r2SCAN+rVV10 run on amorphous SiO₂ with a surface OH concentration of 4.1 per nm², reaction O-H* + SiMe3(NEt2) → O-SiMe2(NEt2)* + CH4 (first ligand exchange), 1.45 nm² supercell (remark: one patch of a glass that a learned potential made) finished: d(Si-O) of the new bond, product = 1.71 angstrom